Relaxed structures from a DFT study of Ni on Al's site in Ga3AlAs4 (P-43m)

They can include metastable forms and reference structures, such as a clean host or a free molecule. Learned potentials proposed many of the starting structures, and made any amorphous part.

A periodic cell (Al11As48Ga36Ni, atomic moments summing to 2.2 μB), relaxed in r2SCAN:
96
Lattice="5.6712 11.3425 5.6712 5.6712 5.6712 -11.3425 -5.6712 11.3425 -5.6712" pbc="T T T"
As 1.412 15.597 -12.757
Ga 2.857 8.485 -11.337
Al 0.005 11.341 -11.341
Ga 2.838 14.18 -11.343
Al 0 17.014 -11.341
Ga 2.839 19.851 -11.344
As 4.259 9.927 -9.925
As 1.417 12.76 -9.926
As -1.42 15.596 -9.929
As 4.255 15.601 -9.924
As 1.418 18.433 -9.926
As 4.255 21.27 -9.921
Ga 5.673 8.477 -8.531
Ga 2.837 11.342 -8.506
Ga -0.006 14.177 -8.508
Ga 5.675 14.18 -8.506
Ga 2.835 17.015 -8.504
Ga 5.676 19.852 -8.504
Ga 2.836 22.687 -8.503
Ga 5.668 25.543 -8.53
As 4.254 7.082 -7.089
As 1.413 9.925 -7.092
As 7.083 9.91 -7.1
As -1.42 12.752 -7.088
As 4.258 12.76 -7.088
As 1.411 15.598 -7.087
As 7.088 15.597 -7.08
As 4.255 18.433 -7.087
As 1.419 21.264 -7.087
As 7.101 21.259 -7.083
As 4.264 24.106 -7.096
As 9.975 18.374 -7.035
Al 0.001 5.668 -5.665
Ga 2.834 8.507 -5.676
Al 0.002 11.344 -5.672
Al 5.678 11.34 -5.68
Ga -2.859 14.149 -5.669
Ga 2.834 14.178 -5.673
Ga 8.53 14.198 -5.666
Al -0.008 17.011 -5.666
Al 5.669 17.013 -5.668
Ga 2.835 19.847 -5.665
As 1.416 7.089 -4.254
As -1.415 9.926 -4.261
As 4.257 9.928 -4.26
As -4.306 12.692 -4.306
As 1.417 12.762 -4.252
As 7.097 12.763 -4.26
As -1.429 15.583 -4.259
As 4.255 15.593 -4.252
As 9.989 15.655 -4.318
As 7.087 18.425 -4.252
As 1.408 18.434 -4.244
As 4.245 21.276 -4.247
Ga -2.85 11.337 -2.851
Ga 8.532 17.007 -2.861
Ga 0.005 2.811 -2.811
Ga 2.836 5.671 -2.834
Ga -0.001 8.509 -2.834
Ga 5.669 8.507 -2.837
Ga 2.839 11.344 -2.837
Ga -0.002 14.18 -2.833
Ga 5.676 14.176 -2.836
Ga -2.834 17.006 -2.833
Ga 2.839 17.017 -2.835
Ga 5.666 19.848 -2.838
Ga 0.007 19.872 -2.811
Ga 2.809 22.679 -2.813
As 1.418 4.255 -1.412
As -1.418 7.087 -1.418
As 4.254 7.089 -1.414
As 1.418 9.929 -1.417
As -1.421 12.757 -1.421
As 4.255 12.761 -1.415
As 1.42 15.599 -1.417
As 7.095 15.604 -1.426
As -1.415 18.433 -1.416
As 4.248 18.434 -1.408
As 1.356 21.327 -1.35
Ni -0.003 0.009 -0.002
Al 0.002 5.673 0.001
Ga 2.835 8.508 0.003
Al 0.003 11.342 0.003
Al 5.674 11.341 -0.002
Ga 2.837 14.18 0.005
Ga 8.506 14.177 -0.006
Al -0.002 17.011 -0.002
Ga 2.813 19.869 -0.002
As 1.421 7.087 1.421
As 4.261 9.925 1.416
As 1.426 12.759 1.427
As 7.089 12.756 1.415
As 4.261 15.585 1.43
As 1.411 18.429 1.413
Ga 2.835 17.013 2.834
Ga 2.854 11.337 2.854

A periodic cell (Al5As24Ga18Ni, charge -1, atomic moments summing to 1.6 μB), relaxed in r2SCAN:
48
Lattice="-5.6712 -5.6712 5.6712 -5.6712 5.6712 5.6712 -5.6712 0 -11.3425" pbc="T T T"
Ni -5.669 0 -11.214
As -9.921 -1.415 -7.089
As -7.103 1.428 -7.125
Ga -8.477 -2.804 -5.659
Al -5.661 0.034 -5.704
Ga -8.545 2.864 -5.713
As -9.906 -4.254 -4.345
As -7.055 -1.373 -4.264
As -9.929 1.42 -4.271
As -12.768 -1.417 -4.241
Ga -11.315 -2.866 -2.887
Ga -11.382 2.849 -2.885
Ga -5.671 -2.82 -2.834
Ga -14.212 -0.032 -2.793
Ga -8.509 0.012 -2.841
Ga -2.798 0.021 -2.798
As -9.937 4.262 -1.454
As -9.928 -1.422 -1.431
As -4.252 -1.413 -1.412
As -12.762 1.424 -1.425
As -7.075 1.416 -1.422
Ga -8.501 -2.829 -0.001
Al -11.353 -0.004 -0.015
Al -5.656 0.01 0.019
Ga -8.521 2.839 -0.027
As -9.907 -4.257 1.423
As -12.769 -1.424 1.405
As -7.073 -1.428 1.425
As -9.934 1.418 1.407
As -4.245 1.442 1.43
As -7.111 4.237 1.42
Ga -11.333 -2.825 2.823
Ga -14.192 0.031 2.796
Ga -8.503 0 2.822
Ga -2.826 -0.035 2.795
Ga -5.683 -2.877 2.881
Ga -5.658 2.869 2.871
As -7.097 1.418 4.249
As -7 -4.346 4.337
As -9.908 -1.424 4.257
As -12.754 1.41 4.252
As -4.345 4.339 4.333
Ga -8.461 -2.868 5.654
Al -11.352 -0.025 5.684
Al -5.684 -0.01 5.668
Ga -8.537 2.802 5.693
As -7.104 4.251 7
As -9.945 1.385 7.105

A periodic cell (Al5As24Ga18Ni, charge +1, net moment 2 μB), relaxed in HSE06:
48
Lattice="-5.6712 -5.6712 5.6712 -5.6712 5.6712 5.6712 -5.6712 0 -11.3425" pbc="T T T"
As -7.117 1.443 -7.068
Ga -8.52 -2.874 -5.705
Al -5.699 -0.002 -5.666
Ga -8.527 2.894 -5.651
As -9.968 -4.357 -4.28
As -7.118 -1.447 -4.265
As -9.923 1.433 -4.264
As -4.265 1.413 -4.257
Ga -2.861 -0.02 -2.856
Ga -11.296 2.892 -2.864
Ga -11.364 -2.872 -2.85
Ga -8.509 -0.004 -2.844
Ga -5.667 2.831 -2.83
As -12.746 1.442 -1.462
As -9.925 -1.442 -1.438
As -4.283 -1.404 -1.424
As -15.629 -1.293 -1.373
As -7.089 1.404 -1.417
As -9.92 4.274 -1.4
Ga -8.511 -2.847 -0.002
Al -11.332 0.007 -0.026
Al -5.684 0.001 0.027
Ga -8.504 2.824 -0.002
As -12.733 -1.405 1.416
As -7.092 -1.448 1.439
As -1.398 -1.292 1.392
As -9.921 1.406 1.415
As -4.276 1.443 1.449
As -7.088 4.275 1.401
Ga -5.654 -2.878 2.849
Ga -14.151 -0.023 2.85
Ga -8.506 -0.004 2.841
Ga -11.347 2.827 2.825
Ga -2.865 0.031 2.864
Ga -5.702 2.892 2.855
As -7.067 -4.356 4.298
As -9.905 -1.437 4.262
As -4.272 -1.435 4.263
As -12.754 1.416 4.253
As -7.084 1.435 4.257
Ga -8.481 2.896 5.634
Ni -5.675 -5.661 5.672
Ga -8.5 -2.868 5.692
Al -11.318 0.006 5.663
Al -5.672 0.013 5.672
As -7.075 -1.432 7.075
As -9.892 1.445 7.075
Ga -8.481 0.011 8.476

A periodic cell (Al5As24Ga18Ni, net moment 3 μB), relaxed in HSE06:
48
Lattice="-5.6712 -5.6712 5.6712 -5.6712 5.6712 5.6712 -5.6712 0 -11.3425" pbc="T T T"
Ga -8.494 0.003 -8.516
As -7.095 1.43 -7.088
Ga -8.519 -2.844 -5.68
Al -5.677 0.005 -5.672
Ga -8.527 2.859 -5.678
As -9.973 -4.294 -4.302
As -7.094 -1.421 -4.258
As -9.923 1.42 -4.258
As -4.25 1.413 -4.248
Ga -11.348 -2.845 -2.853
Ga -11.335 2.855 -2.854
Ga -5.674 -2.837 -2.839
Ga -8.507 -0.001 -2.836
Ga -2.822 0.002 -2.82
As -9.927 -1.423 -1.421
As -4.26 -1.413 -1.419
As -12.765 1.429 -1.435
As -7.086 1.413 -1.415
As -9.925 4.263 -1.417
Ga -8.508 -2.84 -0.002
Al -11.35 0.006 -0.013
Al -5.666 0.006 0.012
Ni -0.009 0.007 0.011
Ga -8.507 2.837 -0.002
As -12.756 -1.415 1.412
As -7.088 -1.424 1.419
As -1.381 -1.371 1.375
As -9.927 1.414 1.412
As -4.252 1.432 1.429
As -7.087 4.262 1.416
Ga -11.341 -2.835 2.835
Ga -5.668 -2.846 2.848
Ga -14.19 0.001 2.815
Ga -8.508 -0.002 2.833
Ga -5.671 2.86 2.854
As -4.252 -1.414 4.25
As -12.766 1.413 4.246
As -7.04 -4.296 4.302
As -9.921 -1.42 4.256
As -7.088 1.421 4.251
Ga -8.493 -2.845 5.672
Al -11.338 0.004 5.67
Al -5.673 0.003 5.671
Ga -8.492 2.853 5.665
As -7.094 -1.412 7.09
As -9.919 1.428 7.088
Ga -8.524 -0.004 8.516
As -9.98 -1.354 9.981

A periodic cell (Al5As24Ga18Ni, charge -1, net moment 2 μB), relaxed in HSE06 with forces of up to 0.12 eV/Å left:
48
Lattice="-5.6712 -5.6712 5.6712 -5.6712 5.6712 5.6712 -5.6712 0 -11.3425" pbc="T T T"
As -7.087 1.421 -7.093
Al -5.674 0.004 -5.677
Ga -8.511 2.866 -5.71
Ga -8.545 -2.871 -5.65
As -10.004 -4.327 -4.33
As -7.1 -1.416 -4.265
As -4.254 1.419 -4.25
As -9.93 1.453 -4.261
Ga -11.318 -2.871 -2.872
Ga -5.677 -2.821 -2.835
Ga -8.517 0.014 -2.847
Ga -2.806 0.037 -2.806
Ga -11.379 2.874 -2.85
As -7.092 -4.251 -1.422
As -15.564 -1.356 -1.446
As -9.933 -1.415 -1.426
As -4.25 -1.407 -1.422
As -12.764 1.426 -1.423
As -7.086 1.42 -1.417
As -9.923 4.263 -1.424
Ga -8.509 -2.825 -0.001
Al -11.352 0.006 -0.007
Al -5.666 0.002 0.006
Ga -8.507 2.847 -0.002
As -12.767 -1.406 1.42
As -7.085 -1.418 1.427
As -1.444 -1.343 1.437
As -9.928 1.421 1.416
As -4.253 1.423 1.418
As -7.092 4.264 1.423
Ga -11.339 -2.82 2.832
Ga -14.211 0.036 2.804
Ga -8.5 0.014 2.845
Ga -5.637 2.868 2.843
Ga -5.699 -2.873 2.873
Ga -2.869 -0.012 2.867
As -7.018 -4.327 4.333
As -9.918 -1.413 4.265
As -4.28 -1.426 4.276
As -7.086 1.454 4.26
Ga -8.474 -2.868 5.646
Al -11.343 0.007 5.677
Al -5.673 0.019 5.671
Ga -8.501 2.872 5.708
Ni -5.666 5.534 5.663
As -7.064 -1.427 7.064
As -9.926 1.423 7.093
Ga -8.473 -0.012 8.47

A periodic cell (Al5As24Ga18Ni, charge -2, net moment 1 μB), relaxed in HSE06 with forces of up to 0.13 eV/Å left:
48
Lattice="-5.6712 -5.6712 5.6712 -5.6712 5.6712 5.6712 -5.6712 0 -11.3425" pbc="T T T"
As -7.031 -1.318 -9.975
As -9.942 -1.438 -7.066
As -7.102 1.419 -7.106
Ni -11.332 -5.657 -5.676
Al -11.34 0.006 -5.669
Al -5.684 0.013 -5.694
Ga -8.534 2.882 -5.734
Ga -8.545 -2.882 -5.621
As -9.968 -4.336 -4.287
As -12.737 -1.438 -4.274
As -7.091 -1.403 -4.259
As -9.936 1.459 -4.261
Ga -11.297 -2.877 -2.869
Ga -8.522 0.024 -2.85
Ga -11.407 2.882 -2.858
Ga -5.669 -2.807 -2.822
Ga -14.176 -0.063 -2.828
Ga -2.824 0.06 -2.833
As -7.068 -4.234 -1.389
As -9.936 -1.394 -1.416
As -4.234 -1.401 -1.416
As -12.771 1.417 -1.419
As -7.086 1.429 -1.419
As -9.923 4.264 -1.427
Ga -8.507 -2.8 0.003
Al -11.356 0.017 0.006
Al -5.655 0.015 0.001
Ga -8.505 2.86 0.002
As -9.945 -4.235 1.396
As -12.778 -1.401 1.42
As -7.076 -1.397 1.423
As -9.922 1.431 1.424
As -4.237 1.416 1.422
As -7.085 4.264 1.432
Ga -11.342 -2.805 2.827
Ga -2.831 -0.064 2.829
Ga -14.186 0.061 2.837
Ga -5.711 -2.88 2.873
Ga -8.49 0.024 2.855
Ga -5.603 2.877 2.859
As -7.043 -4.337 4.294
As -9.92 -1.401 4.266
As -7.075 1.458 4.266
Ga -8.464 -2.88 5.623
Al -11.328 0.016 5.699
Ga -8.474 2.886 5.736
As -9.905 1.42 7.108
As -9.973 -1.326 9.972

A periodic cell (Al5As24Ga18Ni, charge -3), relaxed in HSE06:
48
Lattice="-5.6712 -5.6712 5.6712 -5.6712 5.6712 5.6712 -5.6712 0 -11.3425" pbc="T T T"
Ga -8.454 -0.092 -8.554
As -9.924 -1.424 -7.071
As -7.082 1.405 -7.118
As -10.034 4.363 -6.968
Ga -8.542 2.868 -5.762
Ni -11.332 -5.657 -5.665
Al -11.339 -0.005 -5.665
Al -5.662 0.023 -5.692
Ga -8.56 -2.877 -5.599
As -12.633 4.363 -4.36
As -10.025 -4.355 -4.348
As -12.744 -1.426 -4.254
As -7.079 -1.385 -4.255
As -9.93 1.45 -4.258
Ga -11.277 -2.878 -2.884
Ga -11.436 2.865 -2.865
Ga -5.663 -2.79 -2.809
Ga -14.218 -0.091 -2.777
Ga -8.513 0.032 -2.839
Ga -2.773 0.083 -2.787
As -7.076 -4.233 -1.395
As -9.935 -1.382 -1.407
As -4.204 -1.407 -1.403
As -12.787 1.407 -1.397
As -7.073 1.441 -1.41
As -9.93 4.26 -1.44
Ga -8.501 -2.789 0.007
Al -11.363 0.02 0.019
Al -5.633 0.016 -0.001
Ga -8.502 2.877 0.004
As -9.922 -4.232 1.413
As -12.791 -1.405 1.416
As -7.065 -1.383 1.421
As -9.923 1.444 1.43
As -4.209 1.41 1.41
As -7.074 4.253 1.454
Ga -11.339 -2.792 2.824
Ga -14.223 0.083 2.8
Ga -5.721 -2.875 2.899
Ga -8.488 0.029 2.856
Ga -5.561 2.866 2.878
As -9.924 -1.387 4.271
As -7.073 1.456 4.269
As -6.969 -4.356 4.362
Ga -8.435 -2.876 5.61
Al -11.341 0.019 5.71
Ga -8.457 2.87 5.778
As -9.919 1.407 7.132

A periodic cell (Al5As24Ga18Ni, charge +3), relaxed in HSE06:
48
Lattice="-5.6712 -5.6712 5.6712 -5.6712 5.6712 5.6712 -5.6712 0 -11.3425" pbc="T T T"
Ga -8.506 0.07 -8.498
As -7.099 1.45 -7.065
Ga -8.494 -2.824 -5.731
Al -5.687 0.001 -5.644
Ga -8.522 2.864 -5.603
As -9.991 -4.357 -4.348
As -7.109 -1.44 -4.252
As -9.916 1.405 -4.253
As -12.772 -1.403 -4.24
Ga -11.258 2.871 -2.86
Ga -11.392 -2.842 -2.849
Ga -2.861 -0.058 -2.843
Ga -8.488 -0.014 -2.82
Ga -5.666 2.816 -2.825
As -12.746 1.454 -1.452
As -7.103 -4.255 -1.44
As -9.908 -1.456 -1.445
As -4.297 -1.401 -1.409
As -7.082 1.41 -1.41
As -9.927 4.282 -1.396
As -15.669 -1.296 -1.32
Ga -8.506 -2.858 -0.004
Al -11.324 0.001 -0.046
Al -5.693 0.006 0.043
Ni -0.014 0.006 0.014
Ga -8.507 2.816 -0.005
As -1.372 -1.321 1.341
As -9.913 -4.253 1.431
As -7.101 -1.454 1.439
As -12.718 -1.404 1.404
As -9.926 1.41 1.406
As -7.089 4.282 1.394
As -4.272 1.458 1.456
Ga -5.625 -2.84 2.839
Ga -14.152 -0.063 2.837
Ga -8.524 -0.018 2.816
Ga -11.347 2.815 2.82
Ga -5.758 2.874 2.858
As -9.902 -1.443 4.247
As -4.246 -1.41 4.238
As -7.02 -4.356 4.344
As -7.099 1.403 4.252
Al -11.327 -0.003 5.638
Ga -8.495 2.861 5.598
Ga -8.514 -2.83 5.728
Al -5.671 0.009 5.671
As -9.922 1.444 7.068
Ga -8.507 0.072 8.494

A periodic cell (Al5As24Ga18Ni, charge +2, net moment 1 μB), relaxed in HSE06 with forces of up to 0.11 eV/Å left:
48
Lattice="-5.6712 -5.6712 5.6712 -5.6712 5.6712 5.6712 -5.6712 0 -11.3425" pbc="T T T"
Ga -8.531 0.047 -8.474
As -7.103 1.446 -7.068
Ga -8.503 -2.842 -5.721
Al -11.341 0.024 -5.669
Al -5.685 0.006 -5.653
Ni -11.344 5.638 -5.666
Ga -8.509 2.881 -5.639
As -9.988 -4.331 -4.331
As -12.747 -1.408 -4.261
As -7.112 -1.433 -4.261
As -9.915 1.438 -4.262
Ga -11.382 -2.859 -2.855
Ga -11.28 2.89 -2.864
Ga -8.499 -0.001 -2.831
Ga -2.85 -0.04 -2.83
Ga -5.663 2.834 -2.823
As -12.749 1.456 -1.466
As -7.1 -4.251 -1.435
As -9.92 -1.442 -1.441
As -4.292 -1.403 -1.415
As -15.615 -1.281 -1.357
As -7.08 1.41 -1.408
As -9.921 4.284 -1.399
Ga -8.508 -2.846 -0.002
Al -11.333 0.017 -0.039
Al -5.68 0.008 0.041
Ga -8.502 2.826 -0.002
As -9.914 -4.251 1.436
As -12.722 -1.401 1.409
As -7.094 -1.448 1.447
As -1.411 -1.284 1.379
As -9.924 1.414 1.411
As -7.084 4.286 1.406
As -4.271 1.455 1.459
Ga -14.158 -0.043 2.829
Ga -8.512 0 2.834
Ga -11.349 2.83 2.822
Ga -5.63 -2.861 2.857
Ga -5.716 2.889 2.859
As -9.903 -1.428 4.261
As -4.265 -1.411 4.262
As -7.088 1.44 4.26
As -7.038 -4.332 4.352
Ga -8.496 2.884 5.628
Ga -8.51 -2.839 5.716
Al -11.325 0.01 5.654
As -9.904 1.446 7.079
Ga -8.48 0.031 8.474

A periodic cell (Al5As24Ga18Ni, charge +1), relaxed in HSE06:
48
Lattice="-5.6712 -5.6712 5.6712 -5.6712 5.6712 5.6712 -5.6712 0 -11.3425" pbc="T T T"
As -7.107 1.439 -7.071
Ga -8.531 -2.882 -5.714
Al -5.686 0.004 -5.651
Ga -8.507 2.901 -5.667
As -10.031 -4.397 -4.405
As -7.128 -1.444 -4.276
As -9.923 1.466 -4.267
As -4.232 1.412 -4.227
Ga -11.366 -2.909 -2.896
Ga -5.686 -2.837 -2.851
Ga -11.326 2.933 -2.893
Ga -8.514 0.004 -2.847
Ga -2.826 -0.038 -2.803
As -7.115 -4.258 -1.45
As -9.932 -1.461 -1.463
As -12.737 1.461 -1.481
As -4.294 -1.406 -1.413
As -15.522 -1.221 -1.422
As -7.086 1.407 -1.41
As -9.928 4.277 -1.408
Al -11.334 0.011 -0.051
Ga -8.508 -2.839 -0.002
Al -5.684 0.007 0.047
Ga -8.507 2.829 -0.002
As -12.721 -1.404 1.409
As -1.491 -1.206 1.423
As -9.927 1.406 1.41
As -7.086 4.278 1.408
As -7.081 -1.464 1.465
As -4.283 1.461 1.473
Ga -11.33 -2.836 2.848
Ga -14.19 -0.041 2.8
Ga -8.502 0.003 2.845
Ga -5.648 -2.913 2.895
Ga -2.925 0.036 2.924
Ga -5.688 2.927 2.884
As -9.895 -1.436 4.274
As -4.299 -1.429 4.292
As -7.092 1.466 4.265
As -6.997 -4.396 4.414
Ga -8.491 -2.877 5.706
Al -11.333 0.012 5.653
Al -5.673 0.042 5.671
Ga -8.499 2.908 5.664
Ni -5.669 5.455 5.664
As -7.046 -1.43 7.046
As -9.902 1.439 7.074
Ga -8.419 0.025 8.417

A periodic cell (Al5As24Ga18Ni, charge +1), relaxed in HSE06:
48
Lattice="-5.6712 -5.6712 5.6712 -5.6712 5.6712 5.6712 -5.6712 0 -11.3425" pbc="T T T"
As -7.099 1.433 -7.077
Ga -8.523 -2.874 -5.706
Al -5.683 -0.002 -5.662
Ga -8.494 2.892 -5.676
As -9.978 -4.358 -4.345
As -7.12 -1.437 -4.276
As -9.918 1.467 -4.269
As -4.249 1.417 -4.24
Ga -11.357 -2.895 -2.884
Ga -8.51 0.009 -2.851
Ga -11.321 2.911 -2.872
Ga -5.686 -2.833 -2.849
Ga -2.844 -0.019 -2.82
As -9.922 -1.445 -1.457
As -12.738 1.447 -1.465
As -7.1 -4.252 -1.437
As -4.288 -1.407 -1.421
As -15.512 -1.277 -1.442
As -7.085 1.414 -1.413
As -9.921 4.275 -1.411
Ga -8.509 -2.841 -0.001
Al -11.329 0.005 -0.036
Al -5.687 0 0.033
Ga -8.506 2.829 -0.001
As -12.727 -1.405 1.414
As -9.927 1.414 1.413
As -7.092 4.278 1.415
As -7.092 -1.449 1.458
As -1.507 -1.273 1.452
As -4.282 1.447 1.454
Ga -11.33 -2.831 2.845
Ga -14.171 -0.026 2.817
Ga -8.506 0.007 2.849
Ga -5.659 -2.897 2.882
Ga -2.921 0.037 2.917
Ga -5.683 2.909 2.866
As -9.904 -1.428 4.275
As -4.301 -1.428 4.29
As -7.092 1.468 4.263
As -7.045 -4.361 4.358
Ga -8.497 -2.871 5.692
Al -11.336 0.006 5.662
Al -5.674 0.044 5.672
Ga -8.513 2.895 5.665
Ni -5.67 5.461 5.669
As -7.048 -1.43 7.047
As -9.911 1.434 7.082
Ga -8.424 0.022 8.424

A periodic cell (Al5As24Ga18Ni, charge +2, net moment 1 μB), relaxed in DD-RSH-CAM:
48
Lattice="-5.6712 -5.6712 5.6712 -5.6712 5.6712 5.6712 -5.6712 0 -11.3425" pbc="T T T"
Ga -8.52 0.026 -8.485
As -7.066 1.413 -7.079
Ga -8.512 -2.822 -5.682
Al -5.668 -0.007 -5.65
Ga -8.477 2.829 -5.631
As -12.738 -1.408 -4.273
As -9.938 -4.245 -4.241
As -7.097 -1.407 -4.247
As -9.928 1.433 -4.25
As -4.265 1.427 -4.246
Ga -14.137 0.052 -2.873
Ga -11.354 -2.819 -2.826
Ga -5.681 -2.84 -2.841
Ga -8.508 0.008 -2.83
Ga -2.852 -0.003 -2.825
Ga -5.676 2.839 -2.822
Ga -11.306 2.877 -2.835
As -15.481 -1.496 -1.523
As -7.089 -4.242 -1.412
As -9.918 -1.4 -1.403
As -4.282 -1.403 -1.418
As -12.756 1.448 -1.423
As -7.087 1.42 -1.401
As -9.919 4.279 -1.396
Ni -16.928 -0.069 -0.076
Ga -8.513 -2.842 0.006
Al -11.339 0.018 -0.006
Al -5.687 -0.005 0.008
Ga -8.505 2.835 0.007
As -12.74 -1.39 1.422
As -7.101 -1.415 1.425
As -1.435 -1.369 1.422
As -9.932 1.426 1.415
As -4.258 1.417 1.414
As -7.097 4.289 1.413
Ga -14.176 -0.007 2.842
Ga -8.519 0.005 2.837
Ga -5.727 2.836 2.814
Ga -5.663 -2.828 2.854
As -7.104 -4.255 4.287
As -9.936 -1.396 4.259
As -4.273 -1.4 4.273
As -7.1 1.431 4.26
Ga -8.51 2.87 5.649
Ga -8.524 -2.814 5.687
Al -11.344 0.011 5.671
Al -5.672 0.034 5.67
As -9.935 1.441 7.089

A periodic cell (Al5As24Ga18Ni, charge +1), relaxed in DD-RSH-CAM with forces of up to 0.13 eV/Å left:
48
Lattice="-5.6712 -5.6712 5.6712 -5.6712 5.6712 5.6712 -5.6712 0 -11.3425" pbc="T T T"
As -7.091 1.406 -7.089
Ga -8.472 -2.808 -5.714
Al -5.664 0.003 -5.682
Ga -8.523 2.847 -5.707
Ni -11.266 -5.608 -5.617
As -7.076 -1.399 -4.26
As -9.933 1.429 -4.278
As -4.26 1.413 -4.257
As -9.822 -4.152 -4.166
Ga -11.34 2.857 -2.874
Ga -11.376 -2.818 -2.82
Ga -8.518 0.007 -2.85
Ga -2.852 -0.032 -2.839
Ga -5.679 2.83 -2.839
As -9.924 -1.399 -1.402
As -4.279 -1.424 -1.414
As -12.757 1.415 -1.443
As -7.087 1.403 -1.412
As -9.934 4.256 -1.42
Ga -8.511 -2.843 0.002
Al -11.35 0.018 0.001
Al -5.673 -0.004 0.007
Ga -8.51 2.825 -0.007
As -12.752 -1.426 1.395
As -7.088 -1.427 1.425
As -1.454 -1.375 1.383
As -9.928 1.411 1.413
As -4.271 1.416 1.424
As -7.09 4.258 1.413
Ga -5.655 -2.867 2.847
Ga -14.147 -0.043 2.849
Ga -8.508 -0.007 2.84
Ga -2.854 -0.008 2.83
Ga -11.344 2.832 2.827
Ga -5.676 2.847 2.844
As -7.128 -4.275 4.266
As -9.938 -1.414 4.256
As -4.277 -1.412 4.263
As -12.751 1.42 4.26
As -7.092 1.423 4.253
Ga -8.525 -2.842 5.678
Al -11.346 -0.007 5.676
Al -5.68 0.012 5.668
Ga -8.51 2.837 5.662
As -7.081 -1.413 7.066
As -9.926 1.402 7.088
Ga -8.503 -0.03 8.497
As -9.939 -1.38 9.929

A periodic cell (Al5As24Ga18Ni, charge -1, net moment 2 μB), relaxed in DD-RSH-CAM:
48
Lattice="-5.6712 -5.6712 5.6712 -5.6712 5.6712 5.6712 -5.6712 0 -11.3425" pbc="T T T"
As -7.071 1.404 -7.093
Al -5.665 0.001 -5.677
Ga -8.499 2.84 -5.707
Ga -8.531 -2.85 -5.648
As -9.959 -4.274 -4.282
As -7.089 -1.404 -4.266
As -9.936 1.44 -4.263
Ga -11.321 -2.847 -2.858
Ga -5.675 -2.818 -2.831
Ga -8.515 0.015 -2.847
Ga -2.818 0.042 -2.821
Ga -11.38 2.846 -2.83
As -7.086 -4.248 -1.408
As -9.938 -1.399 -1.418
As -4.246 -1.407 -1.417
As -12.76 1.406 -1.399
As -7.084 1.424 -1.418
As -9.927 4.263 -1.423
Ga -8.508 -2.813 -0.001
Al -11.349 0.001 0.01
Al -5.669 -0.001 -0.012
Ga -8.509 2.849 -0.001
As -9.929 -4.248 1.407
As -12.77 -1.407 1.416
As -7.078 -1.4 1.418
As -9.933 1.424 1.417
As -4.256 1.404 1.395
As -7.09 4.263 1.421
As -1.456 -1.411 1.453
Ga -11.341 -2.818 2.829
Ga -14.198 0.043 2.819
Ga -8.501 0.016 2.845
Ga -5.637 2.842 2.825
Ga -5.696 -2.848 2.858
Ga -2.857 -0.012 2.852
As -7.06 -4.273 4.283
As -9.929 -1.403 4.265
As -4.273 -1.411 4.273
As -7.079 1.44 4.261
Ga -8.487 -2.849 5.645
Al -11.35 0.003 5.678
Al -5.672 0.012 5.67
Ga -8.513 2.844 5.706
Ni -5.667 5.569 5.664
As -7.071 -1.411 7.066
As -9.942 1.407 7.091
Ga -8.486 -0.011 8.487
As -9.883 -1.42 9.882

A periodic cell (Al5As24Ga18Ni, charge -2, net moment 1 μB), relaxed in DD-RSH-CAM with forces of up to 0.14 eV/Å left:
48
Lattice="-5.6712 -5.6712 5.6712 -5.6712 5.6712 5.6712 -5.6712 0 -11.3425" pbc="T T T"
As -7.047 -1.361 -9.961
As -9.937 -1.418 -7.071
As -7.088 1.41 -7.105
Ni -11.325 -5.659 -5.675
Al -11.34 0.002 -5.669
Al -5.673 0.02 -5.69
Ga -8.528 2.859 -5.733
Ga -8.54 -2.861 -5.621
As -9.953 -4.294 -4.268
As -12.743 -1.419 -4.269
As -7.077 -1.394 -4.265
As -9.933 1.438 -4.261
Ga -11.3 -2.857 -2.862
Ga -11.406 2.859 -2.855
Ga -5.668 -2.802 -2.815
Ga -14.183 -0.056 -2.815
Ga -8.513 0.021 -2.846
Ga -2.815 0.057 -2.83
As -7.074 -4.24 -1.389
As -9.941 -1.385 -1.409
As -4.229 -1.399 -1.405
As -12.767 1.414 -1.4
As -7.079 1.435 -1.419
As -9.935 4.262 -1.422
Ga -8.505 -2.796 0.002
Al -11.354 0.019 0.014
Al -5.658 0.015 -0.01
Ga -8.507 2.859 0.002
As -9.934 -4.238 1.396
As -12.779 -1.398 1.41
As -7.068 -1.388 1.418
As -9.933 1.435 1.427
As -4.242 1.41 1.399
As -7.077 4.26 1.426
Ga -11.344 -2.803 2.82
Ga -2.825 -0.058 2.816
Ga -14.194 0.058 2.834
Ga -5.711 -2.862 2.87
Ga -8.497 0.02 2.851
Ga -5.605 2.855 2.851
As -7.059 -4.301 4.28
As -9.935 -1.394 4.269
As -7.074 1.438 4.264
Ga -8.471 -2.86 5.623
Al -11.337 0.02 5.698
Ga -8.478 2.86 5.736
As -9.921 1.414 7.109
As -9.96 -1.369 9.957

A periodic cell (Al5As24Ga18Ni, charge -3), relaxed in DD-RSH-CAM:
48
Lattice="-5.6712 -5.6712 5.6712 -5.6712 5.6712 5.6712 -5.6712 0 -11.3425" pbc="T T T"
Ga -8.452 -0.098 -8.556
As -9.926 -1.421 -7.069
As -7.081 1.402 -7.118
As -10.04 4.365 -6.964
Ga -8.543 2.869 -5.767
Ni -11.332 -5.657 -5.664
Al -11.338 -0.003 -5.665
Al -5.661 0.023 -5.696
Ga -8.561 -2.877 -5.595
As -10.03 -4.355 -4.35
As -12.627 4.365 -4.363
As -12.741 -1.423 -4.257
As -7.075 -1.382 -4.259
As -9.932 1.451 -4.261
Ga -11.275 -2.877 -2.883
Ga -11.44 2.865 -2.865
Ga -5.663 -2.79 -2.809
Ga -14.219 -0.097 -2.775
Ga -8.514 0.031 -2.841
Ga -2.771 0.089 -2.786
As -7.073 -4.238 -1.391
As -9.94 -1.378 -1.402
As -4.203 -1.405 -1.402
As -12.787 1.404 -1.394
As -7.071 1.437 -1.409
As -9.931 4.261 -1.442
Ga -8.501 -2.79 0.007
Al -11.366 0.02 0.021
Al -5.631 0.017 -0.004
Ga -8.503 2.876 0.004
As -9.926 -4.236 1.409
As -12.793 -1.404 1.415
As -7.061 -1.379 1.417
As -9.925 1.441 1.429
As -4.209 1.407 1.407
As -7.073 4.254 1.456
Ga -11.339 -2.792 2.824
Ga -14.225 0.089 2.799
Ga -5.723 -2.874 2.898
Ga -8.487 0.028 2.857
Ga -5.557 2.866 2.878
As -9.927 -1.385 4.276
As -7.07 1.457 4.272
As -6.964 -4.357 4.365
Ga -8.433 -2.875 5.606
Al -11.341 0.019 5.714
Ga -8.456 2.871 5.783
As -9.92 1.404 7.132
